When a surface Ru atom (bonded to O and 9 Ru, and to C and Ru of the adsorbate; 1.1 Å below the adsorbate-free surface's top heavy atom; one of 2 alike) beside the adsorbed product of the step Ru(dmbd)(CO)3 → Ru(dmbd)(CO)2* + CO* (dmbd = 2,3-dimethylbutadiene) on Ru(0001), with a quarter layer of O in hcp hollows (2×2) (coverage 0.99 per nm²) is calculated with PBEsol ΔSCF on r2SCAN+rVV10 geometries (remark: its lab check passed, but had no case like this; the product may have lower forms), the Fermi-referenced Ru 3d5/2 XPS binding energy calibrated to a single measured peak is 280.09 eV and the Ru 3d5/2 chemical shift referenced to the substrate's own Ru 3d5/2 line is 0.10 eV.

When a surface Ru atom (bonded to 6 Al and 4 Ru, and to O of the adsorbate; 0.1 Å above the adsorbate-free surface's top heavy atom) beside intact adsorbed SOCl2 on clean RuAl(110) slab (adsorption density 1.00 nm⁻²) is calculated with RPBE ΔSCF on r2SCAN+rVV10 geometries (remark: its lab check passed, but had no case like this; partly dissociated, with a bond stretched by over 18%; its calibration, in a metal, may not carry over; at best metastable, as a reacted form is lower), the Fermi-referenced Ru 3d5/2 XPS binding energy calibrated to a single measured peak is 278.91 eV.